Calculated properties

Task: estimate the r²SCAN+D3(BJ) result for CuF3 (space group C2/m).
Answer: magnetic moment 0.50 μB per atom

Task: estimate the hybrid DFT (HSE06) result for IrCo3Si2 (space group Pmc21).
Answer: magnetic moment 0.54 μB per atom

Task: estimate the DFT (r2SCAN) result for Fe5Ge (space group P-3m1).
Answer: magnetic moment 2.14 μB per atom

Q: What does DFT (r2SCAN) give for TiMnCo2 (space group P4/mmm) (remark: doubtful)?
A: The magnetic moment is 1.25 μB per atom.

Task: estimate the optPBE-vdW result for BaYb2NiO5 (space group Immm) (remark: 4f moments left out).
Answer: magnetic moment 0.16 μB per atom

Q: What does DFT (PBEsol) give for the (100) surface of Fe7Ir (space group I4/mmm) (10.1 Å film)?
A: The magnetic moment is 2.28 μB per atom.

Q: What does HSEsol give for η-Mn3N2 (remark: not the ground state)?
A: The magnetic moment is 2.34 μB per atom.

Q: What does DFT (r2SCAN) give for Cu2AlFeS4 (space group I-4)?
A: The magnetic moment is 0.62 μB per atom.

Task: estimate the rVV10 result for CoPdNi2 (space group P4/mmm).
Answer: magnetic moment 0.79 μB per atom

Task: estimate the DFT (PBEsol) result for Tb2BiO2 (space group I4/mmm).
Answer: magnetic moment 2.38 μB per atom

Task: estimate the DFT (r2SCAN) result for MnIrCoSi (space group Imm2).
Answer: magnetic moment 1.25 μB per atom

Task: estimate the DFT-LDA result for CrMn2Al (space group P4/mmm) (remark: doubtful).
Answer: magnetic moment 0.22 μB per atom

Task: estimate the N12 result for the (010) surface of Fe5Si (space group Cmmm) (17.7 Å film).
Answer: magnetic moment 1.47 μB per atom

Task: estimate the DFT (r2SCAN) result for a (11-20)-oriented surface of MnNiF6 (space group R-3) (film thickness 4.9 Å).
Answer: magnetic moment 0.62 μB per atom

Q: What does DFT (r2SCAN) give for the (110) surface of Fr2NaFeCl6 (space group Fm-3m) (14.6 Å film)?
A: The magnetic moment is 0.50 μB per atom.

Task: estimate the DFT (r2SCAN) result for La2YMn4Sn4 (space group Immm) (remark: not the ground state).
Answer: magnetic moment 1.51 μB per atom

Task: estimate the hybrid DFT (HSE06) result for the (100) surface of FePd3Cu (space group Cmcm) (7.8 Å film) (remark: doubtful: the cells may be in different spin or electronic states, so their differences needn't come from the stated change).
Answer: magnetic moment 0.83 μB per atom

Q: What does WC give for the (110) surface of FePd2Zn (space group P4/mmm) (7.8 Å film)?
A: The magnetic moment is 0.85 μB per atom.

Q: What does DFT-LDA give for Zr3VS8 (space group R-3m)?
A: The magnetic moment is 0.08 μB per atom.

Q: What does DFT (r2SCAN) give for a (110)-oriented surface of Mn2FeSn (space group F-43m) (film thickness 4.2 Å)?
A: The magnetic moment is 2.78 μB per atom.

Q: What does DFT (PBEsol) give for FeRu3CoNi2 (space group Amm2) (remark: doubtful)?
A: The magnetic moment is 0.22 μB per atom.

Q: What does hybrid DFT (HSE06) give for ordered FeNi5As0.5P0.5 (space group I4/mmm)?
A: The magnetic moment is 0.74 μB per atom.

Task: estimate the DFT (PBEsol) result for a (100) film of Pr2Pt2In (about 8 Å thick, with La for the outermost Pr).
Answer: magnetic moment 0.43 μB per atom

Q: What does hybrid DFT (HSE06) give for a (100)-oriented surface of TaNb2CrN2 (space group P4/nmm) (film thickness 7.6 Å) (remark: doubtful)?
A: The magnetic moment is 0.20 μB per atom.

Q: What does DFT (r2SCAN) give for HoCoGe2 (space group Cmcm)?
A: The magnetic moment is 0.96 μB per atom.

Task: estimate the DFT (PBEsol) result for a (11-20)-oriented surface of CoPd2Ni4 (space group R3m) (film thickness 3.9 Å).
Answer: magnetic moment 0.82 μB per atom

Q: What does hybrid DFT (HSE06) give for Sr2FeRuO6 (space group Fm-3m)?
A: The magnetic moment is 0.80 μB per atom.

Q: What does HISS give for the (10-10) surface of Sc3Ir2Co (space group P-3m1) (7.7 Å film)?
A: The magnetic moment is 0.22 μB per atom.

Task: estimate the DFT (PBEsol) result for a (010)-oriented surface of Co3NiCu3 (space group Imm2) (film thickness 5.2 Å).
Answer: magnetic moment 0.83 μB per atom

Q: What does HISS give for GdPt2In (space group P63/mmc)?
A: The magnetic moment is 1.83 μB per atom.

Task: estimate the HSE12s result for ZrU3S4Se4 (space group Pm).
Answer: magnetic moment 0.50 μB per atom

Task: estimate the DFT (r2SCAN) result for KNaGdTaO5 (space group P4/nmm).
Answer: magnetic moment 0.78 μB per atom